* Li2NbVSe4 (P-6m2): PBEsol bulk modulus B$_{0}$ 72 GPa
* Hf4GaSnN2 (P-6m2), Nb substituting for Hf (site 2 of 2), 1 in 16: optPBE-vdW D(E) averaged from about 0.4 eV below to about 0.4 eV above E$_{F}$ 0.393 states/eV per atom
* ZrMo$_{4}$ (I4/m), (100) face, film thickness 7.2 Å: r2SCAN+rVV10 electron work function 4.43 eV
* Na$_{2}$MgSnSe$_{4}$ (I$\bar{4}$), (100) face, film thickness 17.2 Å: LDA ionization potential (IP) 5.85 eV
* Sr$_{3}$Sc$_{4}$O$_{9}$ (R3), strontium-site yttrium ($\mathrm{Y_{Sr}}$) (site 3 of 3), 1 in every 6 substituted: TM net spin magnetic moment per cell 1 μB, largest on-site spin moment 0.082 μB
* MgLaCu (P$\bar{6}$2m), neutral lanthanum vacancy ($\mathrm{V_{La}}$), 27 atoms/cell: r2SCAN D(E) averaged from about 0.4 eV below to about 0.4 eV above E$_{F}$ 0.814 states/eV per atom
* Heusler TiCo$_{2}$Si, (110) face, film thickness 4.0 Å: PBEsol+SOC (remark: doubtful) net magnetization 0.00 μ_B/atom
* BaMgAl$_{2}$Si (Imm2): PET-OMAD-S (machine-learned potential) (remark: without LO-TO splitting) highest phonon wavenumber at q = 0 (without LO–TO splitting) 339 1/cm
* FrOsF$_{6}$ (R$\bar{3}$), (11$\bar{2}$0) face, film thickness 12.1 Å: PBEsol E$_{vac}$ − E$_{CBM}$ 5.49 eV
* MnPt$_{2}$Zn$_{8}$ (Immm), (010) face, film thickness 10.5 Å: optB88-vdW (remark: not the ground state) electron work function 4.21 eV
* germanium(II) telluride (R$\bar{3}$m): rVV10 cell parameter a 4.129 angstrom, lattice constant c 24.41 angstrom, density 5.535 g/cm3, average nearest-neighbour interatomic distance 2.813 angstrom, average distance d$_{avg}$ from Te to the 3 nearest atoms 2.813 angstrom [experimental value: GeTe (rhombohedral, low-temperature, R3m): density 6.2 g/cm³ (experimental density)]
* IrCoGa2 (P4/mmm), (110) surface, 6.3 Å film: r2SCAN+rVV10 D(E) averaged from about 0.2 eV below to about 0.2 eV above E$_{F}$ 0.351 states/eV per atom, spin polarization P close to the Fermi level 10.58 %, largest on-site spin moment 1.690 μB